DFT results

At the MACE-MPA-0+D3(BJ) (machine-learned potential) level, HfSSe in P3m1, no. 156 (-1.5% strain applied along the [0001] axis) (remark: without LO-TO splitting) shows a highest optical phonon frequency at Γ of 308 cm-1.
According to PBEsol, EuH2 (europium(II) hydride) in Pnma, no. 62 (+0.75% equibiaxial strain in (001)) has a d_max from H to its first coordination shell of 2.912 Å and an out-of-plane strain normal to (001) of -0.465 %.